Computed values

Crystal, Case, Functional, Remark, Activation barrier (from the adsorbed state) [eV], Transition-state energy (relative to the separated reactants) [eV], Reverse barrier [eV]
"silanol-terminated alpha-cristobalite SiO2 (101) surface, 4.9 OH nm⁻², all single silanols", "etch step (*O)3SiH + H2O(g) → (*O)2SiH(OH) + *OH (H2O breaking the Si-O back bond), 1.63 nm² cell", ωB97M-V//r2SCAN+rVV10, r2SCAN+rVV10 missed its lab check on barriers, 1.91, 1.29, 0.87